We ran LDA on PbCaSrBaSe4 (space group P2/m, No. 10) (remark: doubtful: it includes the strain energy of another functional's geometry) and found that its E_mix (ref. Sr2CaPbSe4 and Ba2CaPbSe4, both P2/m) is 15.93 meV/atom.